DFT results

| Compound | System | Theory | Remark | Result |
|---|---|---|---|---|
| interstitial F in amorphous In-Ga oxide (In:Ga = 1:5) | at a site where it rests at charge -1 as a fluoride ion, with F bonded to Ga at 1.95 Å, In at 2.30 Å, Fermi level at the conduction band minimum, against ½F2 | r²SCAN | a learned potential made the glass; not checked against measurements; one site in one model | formation energy (charge -1) -3.42 eV |
| CH<sub>2</sub>C(C)CH<sub>2</sub>O/Ru(10-15) adsorption system | - | optB88-vdW//rev-vdW-DF2 | the same calculation in rev-vdW-DF2 missed its lab check | formation energy (against CH4(g), H2O(g) and H2(g)) 2.83 eV |
| N(CH3)2 adsorbed on Al-terminated θ-CuAl2(001) precovered with 13.7 O per nm² | 1.46 nm² cell | RPBE//rev-vdW-DF2 | the same calculation in rev-vdW-DF2 missed its lab check on clean surfaces; the surface itself rearranges; the layer rearranges into a lower form than its reference; the layer has a lower arrangement that the search missed; may include a further rebuilding of the surface | formation energy (against CH4(g), NH3(g) and H2(g)) 0.92 eV; change in adsorption energy from the clean surface (positive if weaker) -0.97 eV |
| adsorbed cyclo[CCCCHCHCH] on the Al-terminated RuAl(100) surface | - | r²SCAN+rVV10//rev-vdW-DF2 | the same calculation in rev-vdW-DF2 missed its lab check | formation energy (against CH4(g) and H2(g)) 8.57 eV |
| interstitial H near the interface of SiO2 on Si(110) | 7.7 Å into the Si from interface 1, bonded to 2 Si at charge +1, bonded to 1 Si at charge -1, Fermi level at the VBM of Si, against H2 molecules | HSE06 | one site in one model; not checked against measurements | formation energy (charge +1) 0.87 eV; formation energy (charge 0) 1.84 eV; formation energy (charge -1) 2.45 eV |
| atomic Si adsorbed on Si-terminated IrSi(011) (axes b < a < c) | - | rev-vdW-DF2 | this method missed its lab check | formation energy (against SiH4(g) and H2(g)) -0.73 eV |
| SiH<sub>2</sub>OH on Si-terminated h-MoSi<sub>2</sub>(10-11) | - | rev-vdW-DF2 | this method missed its lab check; the surface itself rearranges; some starts fell apart, so it may be short-lived | formation energy (against H2O(g), SiH4(g) and H2(g)) -1.87 eV |
| Ir(cyclo[CH2CHCHCHCHCH])(MeCp) adsorbed on Ir(111) | - | r²SCAN+rVV10//rev-vdW-DF2 | the same calculation in rev-vdW-DF2 missed its lab check | formation energy (against Ir(s), CH4(g) and H2(g)) 11.08 eV |
| Rh(CH<sub>3</sub>)F<sub>5</sub>/Rh(111) adsorption system | - | r²SCAN+rVV10//rev-vdW-DF2 | the same calculation in rev-vdW-DF2 missed its lab check; the energy of spin polarization is rev-vdW-DF2's; some starts fell apart, so it may be short-lived; the slab's lower magnetic state isn't used | formation energy (against Rh(s), CH4(g), HF(g) and H2(g)) 2.25 eV |
| SiBr<sub>3</sub>* on Si-terminated C54-TiSi<sub>2</sub>(111) | - | r²SCAN+rVV10//rev-vdW-DF2 | the same calculation in rev-vdW-DF2 missed its lab check | formation energy (against HBr(g), SiH4(g) and H2(g)) -3.36 eV |
| a Ga vacancy near the interface of Al2O3 on GaN(0001) | 6.1 Å into the GaN from interface 1, the Ga face, (0001), of GaN against Al2O3, at a site bonded to 4 N, Fermi level at the VBM of GaN, against α-Ga | HISS | one site in one model; a broken-symmetry spin state; a hybrid's energy for a metal is a doubtful reference; not checked against measurements | formation energy (charge +1) 6.74 eV |
| interstitial H near the SiO<sub>2</sub>/Si<sub>0.5</sub>Ge<sub>0.5</sub>(001) interface, with Si<sub>0.5</sub>Ge<sub>0.5</sub> strained to match Si | 8.4 Å into the Si0.5Ge0.5 from interface 1, bonded to 1 Ge + 1 Si at charge +1, bonded to 1 Si at charge -1, Fermi level at the VBM of Si0.5Ge0.5, against H2 molecules | HISS | one site in one model; not checked against measurements | formation energy (charge +1) 1.20 eV; formation energy (charge 0) 1.94 eV; formation energy (charge -1) 2.14 eV |
| F_i in a-Ga<sub>2</sub>O<sub>3</sub> | site occupied as fluoride at defect charge -1, F shared by two Ga cations 1.86 and 2.23 Å away, electron chemical potential at the CBM, ½F<sub>2</sub> reference state | r²SCAN | a learned potential made the glass; not checked against measurements; one site in one model | formation energy (charge -1) -3.43 eV |
| TiI2 adsorbed on Ti5Si3(0001) exposing both Si and Ti atoms | - | rev-vdW-DF2 | this method missed its lab check; some starts fell apart, so it may be short-lived | formation energy (against Ti(s), HI(g) and H2(g)) -4.96 eV |
| Al(CH<sub>3</sub>)<sub>3</sub>F adsorbed on Al-terminated γ-TiAl(110) | - | optB88-vdW//rev-vdW-DF2 | the same calculation in rev-vdW-DF2 missed its lab check | formation energy (against Al(s), CH4(g), HF(g) and H2(g)) -0.95 eV |
| OH adsorbed on Mo(110) already carrying 10.7 F adatoms per square nanometre | supercell area of 1.12 nm² | optB88-vdW//rev-vdW-DF2 | the same calculation in rev-vdW-DF2 missed its lab check on clean surfaces; the layer has a lower arrangement that the search missed | formation energy (against H2O(g) and H2(g)) -1.37 eV; change in adsorption energy from the clean surface (positive if weaker) 0.10 eV |
| an interstitial O2 molecule in amorphous In-Ga oxide (In:Ga = 1:2) | at a site beside a void where it rests at charge 0 as a triplet O2 molecule, with O bonded to no metal, and O bonded to no metal, Fermi level at the conduction band minimum, against O2 gas | HISS | a learned potential made the glass; not checked against measurements, and a related check on crystals missed; without dispersion; one site in one model; includes a lasting rearrangement of the glass | formation energy (charge -2) -1.52 eV |
| two H sitting in one O vacancy of amorphous In-Ga-Zn oxide having In:Ga:Zn = 2:1:3 | mean over sites, E<sub>F</sub> = E<sub>CBM</sub>, vs. ½O<sub>2</sub> and ½H<sub>2</sub> | HSE06 (relaxed in HSE06) | a learned potential made the glass; not checked against measurements | formation energy (charge +2) 2.33 eV; formation energy (charge 0) 3.73 eV |
| CHCHCHCHCHCHCCH/Cu(111) adsorption system | - | optB88-vdW//rev-vdW-DF2 | the same calculation in rev-vdW-DF2 missed its lab check | formation energy (against CH4(g) and H2(g)) 10.72 eV |
| interstitial O in amorphous InGaZnO4 (cooled at 3 K/ps) | at a site where it rests at charge 0 as a peroxide ion, with O bonded to Ga at 1.89 Å, In at 2.19 Å, and O bonded to Zn at 1.96 Å, In at 2.25 Å, Ga at 2.33 Å, Fermi level at the conduction band minimum, against ½O2 | DD-PBE0 | a learned potential made the glass; not checked against measurements, and a related check on crystals missed; one site in one model | formation energy (charge 0) 1.01 eV; formation energy (charge -2) -2.16 eV |
| Co(CO)/CoSi<sub>2</sub>(110) with mixed Co/Si termination | - | RPBE//rev-vdW-DF2 | the same calculation in rev-vdW-DF2 missed its lab check | formation energy (against Co(s), CH4(g), H2O(g) and H2(g)) 0.30 eV |
| F on O's site in amorphous In-Ga-Zn oxide (In:Ga:Zn = 1:1:2) | at an O site originally bonded to Zn at 1.97 Å, Zn at 2.07 Å, In at 2.13 Å, In at 2.29 Å, Fermi level at the conduction band minimum, against ½F2 and ½O2 | r²SCAN | a learned potential made the glass; not checked against measurements; one site in one model | formation energy (charge +1) -1.11 eV |
| NH adsorbed on Al-terminated Al3Ti(110) | - | rev-vdW-DF2 | this method missed its lab check | formation energy (against NH3(g) and H2(g)) -1.08 eV |
| interstitial O in amorphous In-Ga-Zn oxide (In:Ga:Zn = 1:2:1) | at a site where it rests at charge 0 as a peroxide ion, with O bonded to Ga at 1.87 Å, Zn at 2.22 Å, and O bonded to Zn at 1.96 Å, In at 2.15 Å, Fermi level at the conduction band minimum, against ½O2 | DD-PBE0 | a learned potential made the glass; not checked against measurements, and a related check on crystals missed; a single hole may be bound too weakly; one site in one model | formation energy (charge -1) 0.44 eV |